DFT results

| Compound | Symmetry | System | Functional | Result |
|---|---|---|---|---|
| Ti2MoGa2 | #127 | - | r2SCAN meta-GGA | DOS near EF (about ±0.4 eV) 0.638 states/eV per atom |
| RhSn2(101) surface | #140 | d_slab = 4.2 Å | r2SCAN+SOC | surface energy per unit area 0.86 J/m2 |
| La2Rh3ZnSi4 | #115 | substitutional cobalt impurity at the rhodium site (CoRh) (5-fold site), 1-in-12 replacement | r2SCAN+rVV10 | substitution energy E_sub 0.90 eV |
| LiVSi2O6 pyroxene(110) surface | - | d_slab = 12.5 Å | HSE06 hybrid DFT | calculated E_gap 2.54 eV |